Calculations on C₁₀H₁₅CaNO₉P₂ (P1̄, triclinic) with r2SCAN+rVV10 yield a gap slope with pressure of 17.8 meV/GPa, a computed gap slope with log volume of -0.46 eV, a computed least direct gap slope with log volume of -0.64 eV and a hydrostatic bulk modulus of 26.1 GPa. With r²SCAN, we obtain for ZrSrO₂S (P4mm, tetragonal) a gap slope with pressure of 52.4 meV/GPa, a computed gap slope with log volume of -4.61 eV, a computed least direct gap slope with log volume of -2.81 eV and a hydrostatic bulk modulus of 88.1 GPa. With r2SCAN+U, we obtain for WLaSr₂O₆ (P1̄, triclinic) a gap slope with pressure of -25.8 meV/GPa, a computed gap slope with log volume of 3.33 eV, a computed least direct gap slope with log volume of 2.38 eV, a log moment slope with log volume of 0.23 and a hydrostatic bulk modulus of 129 GPa. Calculations on C₄H₁₈CaCl₂O₈ (C2/c, monoclinic) with r2SCAN+rVV10 yield a gap slope with pressure of 124 meV/GPa, a computed gap slope with log volume of -2.48 eV, a computed least direct gap slope with log volume of -2.76 eV and a hydrostatic bulk modulus of 19.9 GPa.